{"compound": "interstitial O near the interface of amorphous SiO2 on amorphous InGaZnO4 (model 2)", "system": "within the a-InGaZnO4 film, 4.0 Å away from interface no. 2, (2 In, 1 Zn)-coordinated at net charge +1, (2 In, 1 Zn)-coordinated at net charge -2", "method": "HISS", "remark": "one site in one model; the defect moves or rebonds away from this site; the same calculation in HSE06 missed its lab check", "Fermi level above the amorphous InGaZnO4 VBM at which charge states +1 and 0 have equal formation energy [eV]": 1.67}